formula, space group, system, measured, theory, result
YZnGaO4, #2, -, -, DFT-r2SCAN, volume 12 Å³/atom
BaMoO3, #201, -, "BaMoO3 (cubic perovskite, Pm-3m): shear modulus = 94 GPa", DFT-r2SCAN, shear modulus 64 GPa; Young's modulus 168 GPa
Ba3Sr2(BO3)3Cl, #20, spin-unpolarized, -, DFT-r2SCAN, bulk modulus 70 GPa
LiSi2BN4, #82, -, -, DFT-r2SCAN, formation energy -1.1 eV/atom
Lu2NiO5, #63, -, -, r2SCAN+U, magnetic moment 0.0 μB/atom
YFO (YFeO3), #161, -, -, DFT-r2SCAN, largest altermagnetic splitting 0.13 eV; mean altermagnetic splitting 0.025 eV; lead of the best altermagnetic order over the best other 81.3 meV per magnetic atom
Ba2SrAl2N4, #34, -, -, DFT-r2SCAN, magnetic moment 0.0 μB/atom
SrHfSnS5, #4, -, -, DFT-r2SCAN, calculated band gap 0.0 eV